Task: estimate the result of a mean-field microkinetic model on rev-vdW-DF2 (worse than guessing on published processes) for thermal ALD of NiSi on Ni/Si-terminated NiSi(010) (axes b < a < c) from Ni(acac)2, then SiH4, then H2 (doses: 10 Pa for 2 s then 100 Pa for 10 s then 100 Pa for 10 s, with 5 s purges, acac: acetylacetonate) (remark: this model missed its lab check; the precursor already loosens a ligand as it lands; the model has no sink for the precursor's carbon, so any that stays limits growth; saturation is unsure, as dense layers rebuild the surface; no growth of NiSi, with solid SiO2 favoured; that may be false, as this functional puts deposition too far uphill).
Answer: net Ni growth per cycle (100 °C) 0.014 atoms/nm², net Si growth per cycle (100 °C) 0.028 atoms/nm², net Ni growth per cycle (300 °C) 0.0095 atoms/nm² and net Si growth per cycle (300 °C) 0.019 atoms/nm²

Q: What does a mean-field microkinetic model on RPBE//rev-vdW-DF2 (worse than guessing on published processes) give for thermal ALD of Ni on Ni(111) from NiCl2, then Si2H6 (doses: 10 Pa for 2 s then 100 Pa for 10 s, with 5 s purges) (remark: this model missed its lab check; growth may be false or begin too cold, as the functionals may put it too far downhill; some by-products' volatility is assumed; self-limited growth)?
A: The net Ni growth per cycle (300 °C) is 17 atoms/nm² and the net Ni growth per cycle (400 °C) is 16 atoms/nm².

Q: What does a mean-field microkinetic model on r2SCAN+rVV10//rev-vdW-DF2 (worse than guessing on published processes) give for a Ni(PF3)4/purge/Si2H6/purge thermal ALD cycle for Ni2Si on δ-Ni2Si(100) (Ni-terminated, axes ordered b < a < c) (doses: 10 Pa for 2 s then 100 Pa for 10 s, with 5 s purges) (remark: this model missed its lab check; growth from the precursor alone may be false; saturation is unsure, as dense layers rebuild the surface; unlimited, CVD-like growth from an endless supply of gas, off the film's composition)?
A: The net Ni growth per cycle (100 °C) is 1.1 atoms/nm² and the net Si growth per cycle (100 °C) is 2.1 atoms/nm².